Computed values

## CsScS₂ (110) surface (space group C2/c)
DFT-r2SCAN results
specific surface energy: 0.1 J m⁻²

## V₈WGe (space group C2/m)
DFT-r2SCAN results
magnetic moment per atom: 0.0 μ_B/atom

## AgGeSb₂ (space group P6₃/mmc)
r2SCAN+rVV10 results
V/N: 24 Å^3/atom

## W₃Ge (space group P4₂/nbc), spin polarisation off
DFT-r2SCAN results
V/N: 16 Å^3/atom